DFT results

formula	symmetry	functional	remark	energy of mixing from Ga2Al2P3As and In2Al2P3As in the Pm structure [meV/atom]
InGa3Al4P6As2	Pm	PBE+D3	doubtful: it includes the strain energy of another functional's geometry	-2.584